DFT results

Task: estimate the r2SCAN+D3(BJ) result for Hf₂ZrSe₂Te₄ in P3m1.
Answer: volume 29.0 Å³/atom

Task: estimate the PET-MAD-S 1.6+D3(BJ) (machine-learned potential) result for In₄AlAsBi₄ in R3m.
Answer: shear modulus (Hill average) 20.50 GPa, Young's modulus (Hill average) 52.88 GPa, elastic constant C11 73.21 GPa, elastic constant C12 28.29 GPa, elastic constant C13 24.07 GPa and elastic constant C33 77.60 GPa